First-principles data

* Co3Fe5Pd2 [No. 123]: r2SCAN net spin moment 2.16 Bohr magnetons per atom
* Sr8Sn4PO15 [Cmm2]: r2SCAN max. atomic spin moment m_s 0.503 μB